Calculated properties

Compound & Case & Functional & Remark & Local moment on the Sc atom (charge +1, in its PAW sphere) [μB] \\
\hline
LiNbO3-type LiTaO$_{3}$ & Sc$_{Ta}$ & r2SCAN meta-GGA & this charge state isn't settled & -0.01 \\